We ran r2SCAN on AlSiO3 (P-31m) and found that its energy above hull is 82 meV/atom, its cohesive energy is 6.29 eV/atom and its density is 3.19 g/cm³.
When monoclinic HgBeS₂ (Cm) is calculated with r2SCAN, the electron Frohlich coupling is 0.911, the electron polaron binding is 25 meV, the electron polaron mass is 0.26 m_e, the hole Frohlich coupling is 1.55, the hole polaron binding is 44 meV and the hole polaron mass is 0.80 m_e.